First-principles data

- Al₄P₂AsSb [I-4], neutral P monovacancy (site 1 of 2), 40-atom supercell: r²SCAN net spin moment of the cell 0.995 μB, largest spin moment on one atom 0.037 μB
- Sr₃Zr₂PbO₉ [P-3m1]: HSE formation energy -2.84 eV/atom
- Sc4RuAg3 [P4/mmm], neutral Sc vacancy (13-fold site), 32-atom cell: r²SCAN density of states within about 0.4 eV of the Fermi level 0.759 states/eV per atom
- MgLa2Zn4Si3 [C222]: vdW-DF3-opt2 density of states within about 0.4 eV of the Fermi level 0.327 states/eV per atom